First-principles data

Q: What does r²SCAN give for Ca2MnWN4 (space group No. 31)?
A: The effective electron mass in the a direction is 1.8 mₑ, the electron effective mass along c is 1.8 mₑ and the effective electron mass in the b direction is 1.9 mₑ.

Task: estimate the r2SCAN+U+rVV10 result for VCl4 (space group P-1).
Answer: electron effective mass at 15° from the a axis 6.6 mₑ, electron effective mass at 22° from the normal to the ac plane 8.4 mₑ and electron m* at 20° relative to [1−1−1] 24 mₑ

Q: What does r2SCAN+rVV10 give for C12H15ClN2O5 (space group No. 2)?
A: The electron m* at 15° relative to [1−1−1] is 15 mₑ and the electron effective mass at 22° from the a axis is 20 mₑ.

Q: What does r2SCAN+rVV10 give for Ca2MgSnCl8 (space group P2/m)?
A: The effective electron mass in the b direction is 0.50 mₑ, the effective electron mass at 4° to the ab-plane normal is 1.4 mₑ and the electron effective mass at 4° from the a axis is 18 mₑ.

Q: What does r²SCAN give for SrLaCu2AmO6 (space group No. 107)?
A: The mn* parallel to the (001) plane is 1.3 mₑ.

Q: What does r2SCAN+U+rVV10 give for Na5FeCl8 (space group No. 65)?
A: The effective electron mass in the b direction is 41 mₑ.

Q: What does r²SCAN give for LaPtO3 (space group Pbcm)?
A: The electron effective mass along c is 0.96 mₑ and the effective electron mass in the a direction is 12 mₑ.

Q: What does r2SCAN+U give for BaMo2O3(PO4)(P2O7) (space group No. 9)?
A: The electron effective mass at 18° from the a axis is 5.2 mₑ, the effective electron mass in the b direction is 21 mₑ and the effective electron mass at 18° to the ab-plane normal is 43 mₑ.

Q: What does r²SCAN give for ZnScInF6 (space group No. 149)?
A: The mn* parallel to the (001) plane is 0.74 mₑ and the electron effective mass along c is 0.69 mₑ.

Task: estimate the r²SCAN result for SrPtGeO6 (space group No. 163).
Answer: mn* parallel to the (001) plane 8.5 mₑ

Task: estimate the r2SCAN+rVV10 result for ordered K0.5Li0.5HgCl3 (space group No. 148).
Answer: mn* parallel to the (001) plane 0.55 mₑ and electron effective mass along c 0.98 mₑ

Task: estimate the r2SCAN+rVV10 result for C6H8MnO4S2 (space group P21212).
Answer: electron effective mass along c 3.1 mₑ, effective electron mass in the b direction 17 mₑ and effective electron mass in the a direction 34 mₑ

Task: estimate the r2SCAN+U+rVV10 result for CsYVBr6 (space group No. 149).
Answer: mn* parallel to the (001) plane 6.0 mₑ and electron effective mass along c 16 mₑ

Task: estimate the r²SCAN result for KGaF4 (space group No. 62).
Answer: electron effective mass along c 0.54 mₑ, effective electron mass in the b direction 0.56 mₑ and effective electron mass in the a direction 0.70 mₑ

Q: What does r2SCAN+U give for Li4CoPtO6 (space group No. 5)?
A: The electron m* at 7° relative to [101] is 0.94 mₑ, the effective electron mass in the b direction is 1.9 mₑ and the electron m* at 6° relative to [10−1] is 7.3 mₑ.

Q: What does r2SCAN+rVV10 give for CsPbPdCl6 (space group No. 5)?
A: The electron m* at 20° relative to [10−1] is 12 mₑ, the effective electron mass in the b direction is 13 mₑ and the electron m* at 17° relative to [101] is 18 mₑ.

Q: What does r2SCAN+rVV10 give for ordered LaI1.5Cl1.5 (space group No. 174)?
A: The mn* parallel to the (001) plane is 4.5 mₑ and the electron effective mass along c is 7.5 mₑ.

Task: estimate the r2SCAN+rVV10 result for C13H9IN2O2 (space group No. 2).
Answer: me* along [1−10] 6.0 mₑ and electron m* at 4° relative to [110] 19 mₑ

Q: What does r2SCAN+rVV10 give for GaIF (space group No. 2)?
A: The electron m* at 11° relative to [1−11] is 0.20 mₑ, the electron effective mass at 19° from the b axis is 0.85 mₑ and the electron m* at 27° relative to [1−10] is 1.5 mₑ.

Q: What does r²SCAN give for Na2ScCrS4 (space group No. 10)?
A: The effective electron mass in the b direction is 0.73 mₑ, the effective mass of conduction electrons along a direction inclined 6° to the reciprocal lattice vector a* is 1.2 mₑ and the electron effective mass in a direction tilted 6 degrees from the c axis is 3.0 mₑ.

Task: estimate the r2SCAN+rVV10 result for K2BeSnS4 (space group No. 82).
Answer: mn* parallel to the (001) plane 0.64 mₑ and electron effective mass along c 0.61 mₑ

Q: What does r2SCAN+U give for Fe9Ga7O24 (space group P1)?
A: The effective electron mass in the a direction is 4.1 mₑ.

Q: What does r2SCAN+rVV10 give for C7H12ClO6P (space group No. 2)?
A: The electron effective mass at 6° from the a axis is 5.2 mₑ, the electron effective mass at 13° from the normal to the ac plane is 16 mₑ and the effective electron mass at 5° to the ab-plane normal is 42 mₑ.

Task: estimate the r2SCAN+U+rVV10 result for Rb2NiHCl6 (space group No. 12).
Answer: effective electron mass in the b direction 3.4 mₑ